| Compound | Space group | Case | Method | Result |
|---|---|---|---|---|
| rhombohedral Ni3C | - | biaxially strained by +2% in the (10-10) plane | PET-OMAD-S (machine-learned potential) | lowest optical phonon at the zone centre (negative if imaginary) 131.1 cm⁻¹ |
| Hf2RhAu3 | P4mm | uniaxially strained by -1% along [110] | hybrid DFT (HSE06) | volume 18 Å³/atom |